DFT results

At the r2SCAN meta-GGA level, orthorhombic LiCr2O4 (Imma, orthorhombic) shows an E_f of -2.24 eV per atom.
According to r2SCAN meta-GGA, cubic Co9P4 (Pm-3m, cubic) has an E_f of -0.29 eV per atom.
At the r2SCAN+rVV10 level, BaAg2CdSb2 (R-3m) shows an E_f of -0.51 eV per atom.
At the r2SCAN meta-GGA level, tetragonal Sr7Fe2O11 (I4/mmm, tetragonal) shows an E_f of -2.64 eV per atom.
According to r2SCAN meta-GGA, tetragonal AcFe2Ge2 (I4/mmm, tetragonal) has an E_f of -0.37 eV per atom.
At the r2SCAN+U+rVV10 level, orthorhombic MnBrCl (P21212, orthorhombic) shows an E_f of -1.41 eV per atom.
According to r2SCAN meta-GGA, cubic ScCoNiAl (F-43m, cubic) has an E_f of -0.55 eV per atom.
At the r2SCAN meta-GGA level, hexagonal NaLi2N (P63/mmc, hexagonal) shows an E_f of -0.09 eV per atom.
In the lab, Re3As7 (Im-3m) shows a formation enthalpy of -22.8 kcal/mol, or -0.0989 eV/atom (298 K). At the r2SCAN meta-GGA level, Re3As7 (Im-3m) shows an E_f of -0.08 eV per atom.
According to r2SCAN+D4, triclinic LiAgTe2F10 (P-1, triclinic) has an E_f of -2.25 eV per atom.
At the r2SCAN meta-GGA level, orthorhombic SmMg3CuCd (Cmmm, orthorhombic) shows an E_f of -0.17 eV per atom.
At the r2SCAN meta-GGA level, Hf (P6/mmm) shows an E_f of 0.03 eV per atom.
According to HSE06 hybrid DFT, RbHg2F3 (P4/mmm) has an E_f of -1.62 eV per atom.
According to r2SCAN+rVV10, monoclinic ordered ZrI1.5Br0.5 (P21/m, monoclinic) has an E_f of -1.14 eV per atom.
According to r2SCAN+U, monoclinic Na4CuNi3O8 (C2/m, monoclinic) has an E_f of -1.30 eV per atom.
At the r2SCAN meta-GGA level, tetragonal LuScPt2In (P4/mbm, tetragonal) (no spin) shows an E_f of -1.16 eV per atom.
According to r2SCAN+rVV10, rhombohedral Mn4P2S (R-3m, rhombohedral) has an E_f of -0.66 eV per atom.
According to r2SCAN meta-GGA, orthorhombic Sr2CoMnO5 (Pmc21, orthorhombic) has an E_f of -2.38 eV per atom.
At the r2SCAN+rVV10 level, cubic PaCCl (P213, cubic) shows an E_f of -0.99 eV per atom.
According to r2SCAN meta-GGA, cubic NbReGa8 (Pm-3m, cubic) has an E_f of -0.18 eV per atom.
According to GGA-PBE, tetragonal Ba2La3Ti3O12 (P4/mmm, tetragonal) has an E_f of -3.13 eV per atom.
According to r2SCAN meta-GGA, orthorhombic LaSbTe (Pnma, orthorhombic) has an E_f of -1.46 eV per atom.
According to r2SCAN meta-GGA, sodalite-type Ca4Al6O13 has an E_f of -3.28 eV per atom.
According to GGA-PBE, RbMg4Bi3 (P4/mmm) has an E_f of -0.36 eV per atom.